{"formula": "BaHo2PdO5", "sg": "P4/mbm", "xc": "HSE06", "bulk modulus in HSE06 [GPa]": 151, "shear modulus in HSE06 [GPa]": 73, "Young's modulus in HSE06 [GPa]": 188}